At the RPBE//rev-vdW-DF2 level, NH3(ads) on Ir(211) (1.09 nm² cell) (remark: at best metastable in rev-vdW-DF2) shows a ΔE_ads per adsorbate (mean, 9.1 nm^-2, negative = exothermic) of 0.02 eV.
According to ωB97M-V//ωB97X-D3(BJ), the gas-phase dissociation Zr(OMe)4⁺ → Zr(OMe)3⁺ + OCH3 (remark: not checked against measurements) has a D(0 K) of 1.69 eV.